DFT results

Formula; Symmetry; System; Functional; Remark; Result
tetragonal AlFe3Si2; P4/mmm; (110) surface plane, 5.8 Å thick film; r2SCAN; doubtful; electron work function 4.75 eV
triclinic FeNi3Pd; P-1; (100) surface plane, 8.2 Å thick film; PBEsol; -; calculated energy band gap 0.00 eV
gamma-AlTi; -; molybdenum-for-titanium substitution (MoTi), 1/16 substitution; PBEsol; -; DOS near EF (about ±0.4 eV) 0.849 states/eV per atom
tetragonal CaGa6Ni; P4/mmm; neutral gallium vacancy defect (VGa) (5-fold site), pure-element reservoirs, 32-atom supercell; LDA; doubtful: it includes the strain energy of another functional's geometry; defect formation energy 0.99 eV
rhombohedral Mg8Pt6Sc; R-3; (11-20) surface plane, 7.7 Å thick film; HSE06; -; DOS near EF (about ±0.2 eV) 0.333 states/eV per atom
hexagonal OSc3Zn; P63/m; carbon-for-oxygen substitution (CO), 1/6 substitution; HSEsol; -; DOS near EF (about ±0.4 eV) 0.556 states/eV per atom
orthorhombic Nb2Si6Ti; C222; -; r2SCAN; -; "lattice constant a 4.758 Å; lattice parameter b 8.271 Å; c lattice constant 6.574 Å; mass density 5.164 g cm⁻³; avg. NN distance rNN 2.564 Å; min. internuclear distance 2.545 Å"
triclinic AsBiO5Sr; P-1; chlorine-for-oxygen substitution (ClO) (site 5 of 5), 1/30 substitution; HSE06; doubtful; calculated largest spacing between adjacent energy levels near the Fermi level 1.953 eV